DFT results

crystal	case	theory	remark	result
gaseous Ta(SiMe3)F4	name: tetrafluoro(trimethylsilyl)tantalum	ωB97M-V//ωB97X-D3(BJ)	not checked against measurements	ionization energy without geometry relaxation 9.57 eV; AIE (cation rearranges) 7.49 eV; electron affinity (vertical) 0.58 eV; adiabatic electron affinity 1.26 eV; vertical detachment energy of the anion 2.05 eV
gaseous HfFCl2	name: dichlorofluorohafnium	r2SCAN-D4//ωB97X-D3(BJ)	not checked against measurements	ionization energy without geometry relaxation 8.23 eV; adiabatic ionization energy 7.87 eV; electron affinity (vertical) 1.09 eV; adiabatic electron affinity 1.09 eV; vertical detachment energy of the anion 1.24 eV
gaseous Al(O2CH)3	name: tris(formato)aluminium	r2SCAN-D4//ωB97X-D3(BJ)	not checked against measurements; an electronic state is unsure	ionization energy without geometry relaxation 10.89 eV
gaseous BeCl2	name: beryllium dichloride	r2SCAN-D4//ωB97X-D3(BJ)	not checked against measurements	ionization energy without geometry relaxation 11.66 eV; adiabatic ionization energy 11.67 eV; adiabatic electron affinity 0.41 eV; vertical detachment energy of the anion 1.42 eV
gaseous Ti(NH2)(NMe2)	name: amido(dimethylamido)titanium	PBE0-D3(BJ)//ωB97X-D3(BJ)	not checked against measurements; a structure keeps a stray imaginary mode	ionization energy without geometry relaxation 6.09 eV; adiabatic ionization energy 6.01 eV; electron affinity (vertical) 0.20 eV; adiabatic electron affinity 0.27 eV
gaseous SnMe2(vinyl)	name: dimethyl(vinyl)tin	B2GP-PLYP-D3(BJ)//ωB97X-D3(BJ)	not checked against measurements	ionization energy without geometry relaxation 7.08 eV; adiabatic ionization energy 6.23 eV; electron affinity (vertical) 1.03 eV; adiabatic electron affinity 1.70 eV; vertical detachment energy of the anion 2.18 eV
gaseous SiCl2(OMe)	name: dichloro(methoxo)silicon	CCSD(T)//ωB97X-D3(BJ)	not checked against measurements	ionization energy without geometry relaxation 8.60 eV; adiabatic ionization energy 7.21 eV; electron affinity (vertical) 1.43 eV; adiabatic electron affinity 2.57 eV; vertical detachment energy of the anion 3.53 eV
gaseous AlCl2(Me-amd)	name: dichloro(N,N'-dimethylacetamidinato)aluminium	B2GP-PLYP-D3(BJ)//ωB97X-D3(BJ)	not checked against measurements	ionization energy without geometry relaxation 8.75 eV; adiabatic ionization energy 8.39 eV
gaseous InH(OH2)	name: aquahydridoindium	B2GP-PLYP-D3(BJ)//ωB97X-D3(BJ)	not checked against measurements	ionization energy without geometry relaxation 7.61 eV; adiabatic ionization energy 7.18 eV; adiabatic electron affinity (anion is a weakly bound complex of fragments) 0.40 eV; anion vertical detachment energy (anion consists of loosely bound fragments) 0.63 eV
gaseous AsH(tBu)	name: (tert-butyl)hydridoarsenic	ωB97M-V//ωB97X-D3(BJ)	not checked against measurements	ionization energy without geometry relaxation 8.23 eV; AIE (cation rearranges) 7.63 eV; electron affinity (vertical) 1.00 eV; adiabatic electron affinity 1.08 eV; vertical detachment energy of the anion 1.09 eV
gaseous IrOCl4	name: tetrachlorooxoiridium	B2GP-PLYP-D3(BJ)//ωB97X-D3(BJ)	not checked against measurements; lacks the spin-orbit correction	ionization energy without geometry relaxation 10.61 eV
gaseous InMe(OiPr)	name: isopropoxo(methyl)indium	CCSD(T)//ωB97X-D3(BJ)	not checked against measurements	ionization energy without geometry relaxation 7.24 eV; adiabatic ionization energy 6.37 eV; electron affinity (vertical) 1.38 eV; adiabatic electron affinity 1.85 eV; vertical detachment energy of the anion 2.17 eV
gaseous SF2Cl	name: chlorodifluorosulfur	PBE0-D3(BJ)//ωB97X-D3(BJ)	not checked against measurements	ionization energy without geometry relaxation 10.36 eV; electron affinity (vertical) 2.17 eV; vertical detachment energy of the anion 3.82 eV
gaseous SnH(vinyl)	name: hydrido(vinyl)tin	CCSD(T)//ωB97X-D3(BJ)	not checked against measurements	ionization energy without geometry relaxation 8.54 eV; AIE (cation rearranges) 6.68 eV; electron affinity (vertical) 0.99 eV; adiabatic electron affinity 1.10 eV; vertical detachment energy of the anion 1.08 eV
gaseous SiCl2(OEt)	name: dichloro(ethoxo)silicon	B2GP-PLYP-D3(BJ)//ωB97X-D3(BJ)	not checked against measurements	ionization energy without geometry relaxation 8.45 eV; adiabatic ionization energy 7.08 eV; electron affinity (vertical) 1.25 eV; adiabatic electron affinity 2.48 eV; vertical detachment energy of the anion 3.44 eV
gaseous SiMe2(NHSiMe3)	name: dimethyl(trimethylsilylamido)silicon	CCSD(T)//ωB97X-D3(BJ)	not checked against measurements	ionization energy without geometry relaxation 6.60 eV; adiabatic ionization energy 5.45 eV; electron affinity (vertical) 0.30 eV; adiabatic electron affinity 1.09 eV; vertical detachment energy of the anion 1.83 eV
gaseous PtMe	name: methylplatinum	ωB97M-V//ωB97X-D3(BJ)	not checked against measurements; spin-contaminated	ionization energy without geometry relaxation 8.82 eV
gaseous Ga(tBu)3	name: tris(tert-butyl)gallium	ωB97M-V//ωB97X-D3(BJ)	-	ionization energy without geometry relaxation 8.04 eV
gaseous ScMe2(OH)	name: hydroxodimethylscandium	B2GP-PLYP-D3(BJ)//ωB97X-D3(BJ)	not checked against measurements	ionization energy without geometry relaxation 8.70 eV; adiabatic ionization energy 8.08 eV; electron affinity (vertical) 0.28 eV; adiabatic electron affinity 0.50 eV; vertical detachment energy of the anion 0.74 eV
gaseous TeH(OMe)	name: hydrido(methoxo)tellurium	ωB97M-V//ωB97X-D3(BJ)	not checked against measurements	ionization energy without geometry relaxation 8.65 eV; adiabatic ionization energy 8.33 eV; adiabatic electron affinity 0.73 eV; vertical detachment energy of the anion 1.70 eV
gaseous BH(AsH3)	name: (arsine)hydridoboron	B2GP-PLYP-D3(BJ)//ωB97X-D3(BJ)	not checked against measurements; a ground state's spin is unsure; a species has a lower, rearranged form; the neutral has a lower form	ionization energy without geometry relaxation 6.93 eV; AIE (cation rearranges) 6.22 eV; adiabatic electron affinity (AEA) for forming the rearranged anion 3.74 eV
gaseous Al(SH)	name: (sulfanyl)aluminium	PBE0-D3(BJ)//ωB97X-D3(BJ)	not checked against measurements	ionization energy without geometry relaxation 8.47 eV; adiabatic ionization energy 8.44 eV; electron affinity (vertical) 0.35 eV
gaseous MgF	name: magnesium monofluoride	r2SCAN-D4//ωB97X-D3(BJ)	not checked against measurements	ionization energy without geometry relaxation 7.94 eV; adiabatic ionization energy 7.89 eV; electron affinity (vertical) 1.18 eV; adiabatic electron affinity 1.22 eV; vertical detachment energy of the anion 1.26 eV
gaseous SiF(NH3)	name: amminefluorosilicon	ωB97M-V//ωB97X-D3(BJ)	not checked against measurements	ionization energy without geometry relaxation 5.88 eV; adiabatic ionization energy 5.78 eV; adiabatic electron affinity (anion is a weakly bound complex of fragments) 0.23 eV; anion vertical detachment energy (anion consists of loosely bound fragments) 1.08 eV